Computed values

[PBEsol] ordered Sc0.5In0.5N (R-3m, rhombohedral), +1.5% [1-100] uniaxial strain: V/N = 12.1 Å3/atom